Calculated properties

When an O atom (bonded to 2 In and 1 Ga; 3.30 Å from the defect) at an O vacancy holding two H (charge +2; as one H on metal and a hydroxyl; the missing O was bonded to 2 In, 1 Ga and 1 Zn; nearest metals Ga at 1.9 Å, In at 2.2 Å, In at 2.6 Å, Zn at 2.6 Å and Zn at 3.5 Å) in low-density a-InGaZnO₄ (ρ = 4.75 g/cm³) is calculated with DFT (r2SCAN) (remark: such values missed their lab check; a learned potential made the glass), the quadrupole coupling C_Q of ¹⁷O is -5.39 MHz and the field-gradient asymmetry η is 0.68.